DFT results

reaction NiCp(NO)* → Ni(Cp)* + NO* on Ni/Si-terminated NiSi(111) precovered with 7.8 Ni per nm², 1.16 nm² surface supercell | optB88-vdW//rev-vdW-DF2 (remark: the same calculation in rev-vdW-DF2 missed its lab check on clean surfaces' barriers; it binds differently on the clean surface) | coverage-induced shift of the transition-state energy from its clean-surface value, both relative to the gas phase -0.22 eV
Pca2₁ HfO₂ with Y on 6.25% and Nb on 6.25% of the cation sites, (001) film, -2% biaxial strain, one Hf₂₈Y₂Nb₂O₆₄ SQS, lowest-barrier unconstrained switching path found, 32 f.u. | r2SCAN meta-GGA (remark: not checked against measurements; the path passes a structure below both polar states) | polarization switching barrier 31.7 meV per formula unit
organosilicate glass (SiCOH) with 25% of its bridges as Si-CH₂-Si (Si₃₂C₁₆O₄₈H₃₂ model), one HF molecule, at one cell's bottleneck, in a ring of 8 Si, 2 C and 6 O atoms, centred 2.17 Å from the nearest atom of the undisturbed glass, closest contact H to O 1.57 Å | r²SCAN on r²SCAN+rVV10 geometries (remark: not checked against measurements; the glass is a bond-switching model) | gas permeation barrier, taken as the maximum insertion energy along the easiest path through the glass with respect to the free gas 0.11 eV | percolation barrier for diffusion through the glass, measured from the deepest site 0.55 eV
a-In-Zn-O (cation ratio In:Zn = 5:1), O atom (of a hydroxyl; neighbours Zn at 2.04 Å (which has 5 O), In at 2.23 Å (5 O), In at 2.36 Å (6 O); H at 0.992 Å; 0.99 Å from the defect) at interstitial H (charge +1; as a hydroxyl; nearest metals Zn at 2.4 Å, In at 2.6 Å, Zn at 2.7 Å, In at 2.7 Å and In at 2.8 Å) | LAK with a full core hole on r²SCAN geometries (remark: such values missed their lab check; a learned potential made the glass) | ΔE_onset (O K-edge XAS, relative to the same atom without the defect) 2.27 eV | O K-edge XANES centroid shift (same atom, with defect minus without) 0.81 eV